DFT results

Calculations on the gas-phase ion-pair formation e⁻ + GaMe2(OSiMe3) → GaMe(OSiMe3)⁺ + CH3⁻ + e⁻ with ωB97M-V//ωB97X-D3(BJ) (remark: not checked against measurements) yield a thermochemical threshold Eth(0 K) of 9.42 eV. With PBE0-D3(BJ)//ωB97X-D3(BJ), we obtain for dissociative electron attachment to gas-phase V(NH2)3 forming NH2⁻ and V(NH2)2 (remark: not checked against measurements) a thermochemical threshold Eth(0 K) of 2.81 eV.